Crystal  Symmetry  System  Functional  Remark  Result
Ti5NbTa2C6 (titanium niobium tantalum carbide)  No. 38  -  PBEsol  -  formation energy -0.80 eV/atom
Si4C3Ge  Pmn21  As substituting for C (site 1 of 3), 1 in 12  HSE06  doubtful: it includes the strain energy of another functional's geometry  substitution energy 2.57 eV
In3Ga3AlSb7 (indium gallium aluminum antimonide)  No. 1  Al_In^0 (site 1 of 3), cell size N_atoms = 28  HISS  -  computed widest gap near the Fermi level 1.155 eV; computed gap between filled and empty levels 1.155 eV
HgCd2SSe2 (100) surface  No. 119  slab thickness = 4.3 Å  LDA  -  ionization energy 5.74 eV
BaMgO2  Pnma  (001) surface, 6.0 Å film  HSE06  doubtful: it includes the strain energy of another functional's geometry  surface energy 0.81 J/m2
Sc2Co3Al  -  (10-10) film, about 9 Å thick (on the ordered crystal's own axes)  HSE06  -  density of states within about 0.2 eV of the Fermi level 0.405 states/eV per atom; spin polarisation near the Fermi level 15.38 %; largest spin moment on one atom 1.885 μB
Fe4La4Si3Ge5  No. 8  -  r2SCAN+rVV10  -  density of states within about 0.4 eV of the Fermi level 0.524 states/eV per atom
InCrO3  Pnma  (100) surface, 5.4 Å film  r2SCAN+rVV10  not the ground state; doubtful: it includes the strain energy of another functional's geometry  surface energy 1.94 J/m2
CaBaGeS4  No. 11  N_S (site 1 of 3), site fraction 1/16  r2SCAN  -  substitution energy 3.45 eV
ScHfMn4  F-43m  -  TASK  -  density of states within about 0.4 eV of the Fermi level 0.829 states/eV per atom; spin polarisation near the Fermi level -37.14 %; largest spin moment on one atom 3.017 μB
intermetallic LaFeSn3  No. 107  -  PET-OMat-S (machine-learned potential)  without LO-TO splitting  highest zone-center phonon frequency 269 cm-1
intermetallic RhCuAl2  No. 225  Pb_Al, site fraction 1/16  r2SCAN  -  lattice constant a 6.004 Å; mean distance from the doped site to its 8 nearest neighbours 2.720 Å; change in volume per atom 2.824 %
ZrFe6Ge6 (zirconium iron germanide)  No. 191  V_Fe^0, cell size N_atoms = 39  PBEsol  not the ground state  density of states within about 0.4 eV of the Fermi level 0.893 states/eV per atom; spin polarisation near the Fermi level -33.19 %; net spin moment of the cell 23.28 μB; largest spin moment on one atom 1.744 μB
Ga2B5P6Sb  No. 160  V_P^0 (site 6 of 6), 42-atom host supercell, chemical potentials taken from the elemental phases  PBEsol  -  formation energy 1.19 eV
CaPbMo2O8 (calcium lead molybdenum oxide)  No. 82  -  PBEsol  -  mean electron effective mass 1.95 m_e
Z-phase CrNbN  -  Sn_Cr, site fraction 1/8  r2SCAN  -  substitution energy 2.41 eV
Y2CuAgSe4 (yttrium copper silver selenide)  No. 6  -  PBEsol  -  hole mass (harmonic mean over directions) 0.344 m_e; shear modulus (Hill average) 23.64 GPa; Young's modulus (Hill average) 62.25 GPa; highest zone-centre vibration of the computed cell 213.4 cm⁻¹; energy of mixing from YCuSe2 and YAgSe2 in the P2/m structure 9.834 meV/atom; Poisson's ratio (Hill average) 0.317
CsCl-type PbLi  -  -  AM05  -  density of states within about 0.4 eV of the Fermi level 0.359 states/eV per atom
L12 AuCu3  Pm-3m  Re substituting for Au, 1 in 8  r2SCAN  -  lattice constant a 3.726 Å; mean distance from the doped site to its 12 nearest neighbours 2.594 Å; change in volume per atom -0.828 %
indium monosulfide  -  Sn_In in a sheet, site fraction 1/18  optB86b-vdW  doubtful  net spin moment of the cell 0.500 μB; largest spin moment on one atom 0.080 μB
ZnCaPH  No. 186  -  BLYP  doubtful: it includes the strain energy of another functional's geometry  formation energy -0.79 eV/atom
MnAgIn2Se4 (manganese silver indium selenide)  No. 121  Ag_In^0, 32-atom host supercell, chemical potentials taken from the elemental phases  r2SCAN  -  formation energy -0.52 eV
intermetallic Au2Cu (001) surface  No. 62  slab thickness = 8.3 Å  EAM (force field)  -  surface energy 1.61 J/m2
Hf2NbTi2C5 (hafnium niobium titanium carbide)  No. 166  -  r2SCAN  -  lattice constant a 3.179 Å; lattice constant c 38.77 Å